Computed values

LiHgPS4 (No. 82) by r²SCAN → 298 K rms displacement ⟨u_c²⟩^(1/2) of sulfur atoms 0.158 angstrom, rms displacement of S perpendicular to c at 298 K 0.136 angstrom
Ni3Se4O10Cl2 (No. 12), at T = 300 K by r²SCAN+U → grain-interior phonon thermal conductivity parallel to a at 100 nm grain size 1.1 W m-1 K-1
Ir2Pt (No. 71), 193Ir nuclear gamma resonance (NGR) spectrum by r²SCAN → quadrupole splitting ΔE_Q of Ir -0.40 mm/s, iridium electric field gradient (V_zz) -2.60 ×10²¹ V/m², EFG asymmetry (Ir) 0.03
ferroelectric LiTaO3 (R3c), W on Ta's site by r²SCAN with HSE06 band edges → (1+/0) defect level above the top of the valence band 4.30 eV, (1+/0) defect level below the bottom of the conduction band 1.08 eV, (0/1−) defect level above the top of the valence band 4.52 eV, (0/1−) defect level below the bottom of the conduction band 0.86 eV, (1−/2−) defect level above the top of the valence band 4.75 eV, (1−/2−) defect level below the bottom of the conduction band 0.63 eV
CuHg2AlS4 (No. 82) by GW (G0W0@r²SCAN) → calculated minimum vertical gap between the valence and conduction bands 1.20 eV, calculated band-gap energy (incl. SOC) 1.17 eV, calculated minimum direct band gap with spin-orbit coupling 1.17 eV
Al0.5625Ga0.4375N/In0.1875Al0.8125N on GaN(0001) by HSE06+SOC (remark: this method failed a lab check: barrier for holes) → valence-band offset (Al0.5625Ga0.4375N minus In0.1875Al0.8125N) 0.070 eV
HfP2 (hafnium diphosphide) (No. 62), hole-type charge carriers by HSE06+SOC → S at carrier concentration 1e+20 cm⁻³ and T = 600 K 4 μV/K
Rb2KPdF6 (I4/m) by r²SCAN shifted to the HSE06 gap → direct absorption edge (α = 10 μm⁻¹) 3.54 eV
I4/mcm Ba3SiO5(112) on C2/c LiTa3O8(110) by r²SCAN+rVV10 → ideal work of separation (W_sep) 1.02 J/m²
BiMnS2Cl (Pnma) by r²SCAN → one-dimensional rms displacement of Bi atoms at 298 K 0.110 angstrom, one-dimensional rms displacement of Mn atoms at 298 K 0.116 angstrom, one-dimensional rms displacement of S atoms at 298 K 0.098 angstrom, one-dimensional rms displacement of Cl atoms at 298 K 0.123 angstrom
As2O5(100)/PbS(100) heterointerface by r²SCAN+rVV10 with HSE06 band edges (remark: this method missed its lab check) → conduction-band offset (As2O5 minus PbS) 0.13 eV
V6O5F19 (No. 1) by r²SCAN+U+rVV10 → distance to the convex hull 19 meV/atom